formula & case & method & remark & initial-state oxygen 1s core-electron binding energy minus its mean value in the film without defects [eV] & initial-state O 1s core-level shift (CLS) from the same atom's binding energy in the pristine structure [eV] \\
\hline
a-InGaZnO4 & O atom (bonded to 2 In and 2 Zn; 3.98 Å from the defect) at interstitial H (charge -1; as a hydroxyl; nearest metals Zn at 2.4 Å, Zn at 2.5 Å, Ga at 2.5 Å, Ga at 2.5 Å and In at 2.8 Å) & r²SCAN & not checked against measurements; a learned potential made the glass; metals trap two of the electrons, and in HSE06 such forms are almost never as stable as charge +1; without the cell's charged background, about 0.2 eV higher per unit of positive charge; with the core hole its sign may differ & -0.19 & 0.10 \\